{"compound": "Si", "space_group": "Pm3̄m", "method": "r2SCAN meta-GGA", "density of electronic states g(E) within roughly 0.2 eV on either side of the Fermi level [states/eV per atom]": 0.395, "Voigt–Reuss–Hill shear modulus [GPa]": 29.23, "VRH Young's modulus [GPa]": 80.08, "elastic tensor component C11 [GPa]": 186.6, "elastic tensor component C12 [GPa]": 60.36, "elastic tensor component C44 [GPa]": 16.44, "measured": "Si (Fd-3m): shear modulus 66.2 GPa, Young's modulus 162 GPa"}